Simulation summary

* YBe2N2Cl in P-6m2, hexagonal: HSE06 calculated E_g (direct) 2.732 eV